Computed values

With DFT (r2SCAN), we obtain for tetragonal AgBiCr<sub>2</sub>O<sub>8</sub> (#82) a density of 6.10 g/cm³.